Computed values

Formula & Space group & Method & Remark & Magnetic moment [Bohr magnetons per atom] \\
\hline
Co$_4$Ni$_4$Cu & I4/mmm & r2SCAN & - & 1.1 \\
CaInO & P4/mmm & r2SCAN & - & 0.0 \\
Al$_2$Mo$_3$O$_{12}$ (aluminium molybdate) & Ia$\bar{3}$d & r2SCAN & - & 0.0 \\
ScAlTeO$_6$ & P312 & r2SCAN & - & 0.0 \\
SnTe (tin monotelluride) & Pnma & r2SCAN+rVV10 & - & 0.0 \\
Na$_3$IrB & P4/nmm & r2SCAN & - & 0.0 \\
MoMn3B4 & Cmc21 & r2SCAN & - & 0.9 \\
Li$_3$SnGe$_2$ & Cmmm & rev-vdW-DF2 & - & 0.0 \\
W2Ir3B5 & Amm2 & r2SCAN+rVV10 & - & 0.0 \\
Li$_2$Ca$_8$O$_9$ & R$\bar{3}$m & r2SCAN & - & 0.0 \\
Li$_2$DyRhPt$_2$ & P$\bar{3}$m1 & PBEsol & 4f moments left out & 0.0 \\
Ba$_3$LaLu$_2$ScO$_9$ & R3 & r2SCAN & - & 0.0 \\
Cu3GaS4 & P2221 & r2SCAN & - & 0.0 \\
Mo2OsAl4B2 & Cmmm & r2SCAN & - & 0.0 \\
Li$_2$In$_3$Ge$_3$ & Imm2 & r2SCAN & - & 0.0 \\
Rb$_2$AgAu$_2$ & Immm & r2SCAN+rVV10 & - & 0.0 \\